Computed values

With r2SCAN meta-GGA, we obtain for monoclinic CuMg₂O₃ (C2/m) (remark: without LO-TO splitting) an ω_max(Γ) of 553 cm^-1.
Calculations on orthorhombic FeB₄ (Pnnm) with r2SCAN meta-GGA (remark: without LO-TO splitting) yield an ω_max(Γ) of 949 cm^-1.
With r2SCAN meta-GGA, we obtain for nalipoite (NaLi₂PO₄) (remark: without LO-TO splitting) an ω_max(Γ) of 1119 cm^-1.
Calculations on Ba2GaSnP (P21/m) with r2SCAN+rVV10 (remark: without LO-TO splitting) yield an ω_max(Γ) of 361 cm^-1.
With r2SCAN meta-GGA, we obtain for monoclinic Ba₂Zn₂As₂O (C2/m) (remark: without LO-TO splitting) an ω_max(Γ) of 390 cm^-1.
Calculations on monoclinic K₄Be₃O₅ (C2/c) with r2SCAN meta-GGA (remark: without LO-TO splitting) yield an ω_max(Γ) of 1145 cm^-1.
Calculations on cubic ZrTe₃O₈ (Ia3̄) with r2SCAN meta-GGA (remark: has imaginary modes; without LO-TO splitting) yield an ω_max(Γ) of 874 cm^-1.
Calculations on orthorhombic KHSi₂O₅ (Pnma) with r2SCAN meta-GGA (remark: has imaginary modes; without LO-TO splitting) yield an ω_max(Γ) of 1458 cm^-1.
With r2SCAN+rVV10, we obtain for monoclinic MgAl₂Cl₈ (C2/c) (remark: without LO-TO splitting) an ω_max(Γ) of 551 cm^-1.
Calculations on SrSiF6 (R-3) with r2SCAN meta-GGA (remark: has imaginary modes; without LO-TO splitting) yield an ω_max(Γ) of 720 cm^-1.
Calculations on C12H30Cl3CoN6 (R-3) with r2SCAN+rVV10 (remark: has imaginary modes; without LO-TO splitting) yield an ω_max(Γ) of 3313 cm^-1.
With r2SCAN meta-GGA, we obtain for monoclinic CaBi₂F₈ (C2/m) (remark: has imaginary modes; without LO-TO splitting) an ω_max(Γ) of 439 cm^-1.